Pm-3m LiTl(111) on R-3c Ga2O3(0001) by r2SCAN+rVV10 with HSE06 band edges (remark: this method failed a lab check: a barrier's change between two metals on one substrate) → n-type Schottky barrier height 1.51 eV, p-type Schottky barrier height 3.13 eV